Calculated properties

At the PBE level, a (010) thin film of InScYN<sub>3</sub> (≈7-Å-thick layer with the outermost Y substituted by Al, indices in the ordered crystal's lattice basis) shows an ionization energy of 4.7 eV.

At the LDA level, a 2D sheet of ReMoS<sub>4</sub> (Cm) (2-layer stack) shows a density of states within about 0.2 eV of the Fermi level of 0.433 states/eV per atom.

At the PBE+D3(BJ) level, the (0001) surface of hexagonal Na3P (P63/mmc) (4.4 Å film) shows an electron affinity of 2.2 eV.

According to HSE06@PBE, zinc-blende InP has a calculated band gap of 1.4 eV. Measurements on it find a band gap of 1.35 eV (300 K).